DFT results

r²SCAN gives interstitial H (H_i) in hexagonal La2O3 [P-3m1] (charge +1, Cs symmetry, local vibrational mode: the highest of 3, mainly a stretch of O-H) (remark: the structure may be metastable in r2SCAN; rough, as the stretch pulls hard on its neighbours) a harmonic vibrational frequency of 3512 cm^-1, a harmonic wavenumber with deuterium substituted for the hydrogen atom of the defect of 2560 cm^-1 and a harmonic vibrational frequency with ¹⁸O substituted for ¹⁶O at an O site 0.97 Å from the defect H atom of 3500 cm^-1.
PBEsol predicts that the band of the skeletal bend at Hf bonded to six O (mixed with the skeletal bend at Mo bonded to five C and O; skeletal bend at Hf bonded to seven O; one mode per cell) at the reacting site after the step Mo(CO)6 → Mo(CO)5* + CO on (-111) facet of monoclinic HfO2 hydroxylated to 2.3 terminal and 2.3 bridging OH sites per nm² (1.3 nm² cell) (remark: such values missed their lab check in r2SCAN+rVV10; the product may have lower forms; less sure, as it couples to atoms that were held) has a harmonic frequency of 427 cm^-1.
r²SCAN predicts that the Zn-F pair (Zn_Si–F_i) in Si (charge +1, C1 symmetry, local vibrational mode: the only one, mainly a stretch of Si-F) (remark: a nearby empty level may soften the modes too much) has a harmonic vibrational frequency of 759 cm^-1, a harmonic vibrational frequency (64-site supercell, single k-point) of 755 cm^-1 and a harmonic wavenumber for ²⁸Si → ³⁰Si substitution at a site 1.64 Å from the F atom of the defect of 750 cm^-1.
rev-vdW-DF2 predicts that the band of the O-H stretch of hydrogen-bonded OH bonded to Si (one mode per cell) at the reacting site after the step O-H* + Ru(EtCp)(dmpd) → O-Ru(EtCp)* + Hdmpd (dmpd = 2,4-dimethylpentadienyl) on α-cristobalite SiO2(101) surface with 4.9 single silanol groups per nm² (1.6 nm² cell) (remark: such values missed their lab check in r2SCAN+rVV10; the product may have lower forms) has a harmonic frequency of 3341 cm^-1.
r²SCAN predicts that the C-Sc pair (CSi–ScSi) in 4H-SiC (4H polytype, charge 0, Cs symmetry, local vibrational mode: the 3rd highest of 4, mostly of atoms other than the defect's C, in a phonon gap) (remark: its lab check passed, but had no case like this) has a harmonic vibrational frequency of 677 cm^-1.
HSE06 at r2SCAN's lattice gives interstitial O in bixbyite In2O3 [Ia-3] (charge 0, C1 symmetry, local vibrational mode: the only one, mainly a stretch of O-O) (remark: its lab check passed, but had no case like this) a harmonic vibrational frequency of 1005 cm^-1.
PBEsol predicts that the band of the O-H stretch of hydrogen-bonded OH bonded to two Al and Hf (the higher in wavenumber of 2 such; one mode per cell) at the reacting site after the step O-HfCl3* + H2O → O-HfCl2(OH)* + HCl (earlier: HfCl4 binds at O-H and loses Cl as HCl) on hydroxylated α-Al2O3(0001) surface with 15.3 bridging OH groups per nm² (1.4 nm² cell) (remark: such values missed their lab check in r2SCAN+rVV10; the product may have lower forms) has a harmonic frequency of 3231 cm^-1.
PBEsol predicts that the band of the symmetric C-H stretch of CH3 bonded to C (one mode per cell) at the reacting site before the step Et* + H* → C2H6 (earlier: C2H6 dissociates at a bond to H) on bare Ru(0001) surface (1.0 nm² cell) (remark: such values missed their lab check in r2SCAN+rVV10) has a harmonic frequency of 2933 cm^-1.
PBEsol gives the band of the antisymmetric N-H stretch of NH2 bonded to Si (the lower in wavenumber of 2 such; 2 modes per cell) on amorphous Si3N4 surface terminated with 4.3 NH2 and 4.3 NH groups per nm² (1.2 nm² cell) (remark: such values missed their lab check in r2SCAN+rVV10; one small patch, and a learned potential made the glass) a mean harmonic wavenumber weighted by IR intensity of 3488 cm^-1.
PBEsol at r2SCAN's lattice predicts that the As-O pair (AsGa–OAs) in gallium arsenide (GaAs) (charge -1, Cs symmetry, local vibrational mode: the 2nd highest of 2) (remark: may depend on the cell's size and k-points) has a harmonic vibrational frequency of 332 cm^-1.
HSE06 at r2SCAN's lattice predicts that a vacancy of Al next to interstitial H in wurtzite AlN [P63mc] (charge -2, Cs symmetry, local vibrational mode: the 2nd highest of 3, a bend or wag of H across its bond to N) has a harmonic vibrational frequency of 1015 cm^-1.
ωB97X-D3(BJ) gives gaseous P(O)H2 (name: dihydridooxophosphorus) a mode 1 harmonic frequency (6 modes sorted low to high) of 799 cm^-1, a mode 2 harmonic frequency (6 modes sorted low to high) of 846 cm^-1, a mode 3 harmonic frequency (6 modes sorted low to high) of 1127 cm^-1, a mode 4 harmonic frequency (6 modes sorted low to high) of 1190 cm^-1, a mode 5 harmonic frequency (6 modes sorted low to high) of 2386 cm^-1 and a mode 6 harmonic frequency (6 modes sorted low to high) of 2425 cm^-1.
rev-vdW-DF2 predicts that the band of the umbrella of CH3 bonded to Si (mixed with the bend of CH bonded to three C; 2 modes per cell) at the reacting site after the step C-H* + SiMe3(NMe2) → C-SiMe3* + HNMe2 on H-passivated diamond(111) with a single H on each top-layer C (0.9 nm² cell) (remark: the product may have lower forms) has a mean harmonic wavenumber weighted by IR intensity of 1242 cm^-1.
ωB97X-D3(BJ) gives gaseous TeOF2 (name: difluorooxotellurium) a mode 1 harmonic frequency (6 modes sorted low to high) of 215 cm^-1, a mode 2 harmonic frequency (6 modes sorted low to high) of 242 cm^-1, a mode 3 harmonic frequency (6 modes sorted low to high) of 290 cm^-1, a mode 4 harmonic frequency (6 modes sorted low to high) of 639 cm^-1, a mode 5 harmonic frequency (6 modes sorted low to high) of 661 cm^-1 and a mode 6 harmonic frequency (6 modes sorted low to high) of 986 cm^-1.